Computed values

| Compound | Symmetry | Method | Result |
|---|---|---|---|
| rhombohedral Ru | #166 | r2SCAN | formation energy 0.04 eV per atom |
| tetragonal AgIn2Sc | #123 | r2SCAN | shear modulus 37.6 GPa; Young's modulus 97.0 GPa; Poisson ratio 0.29; density 7.56 g/cm³; hydrostatic bulk modulus 76.7 GPa; universal anisotropy index 0.24 |